First-principles data

PBEsol predicts that monoclinic SrYO₄ [Cm] has an average distance from the Y site to its 8 nearest neighbors of 2.429 Å.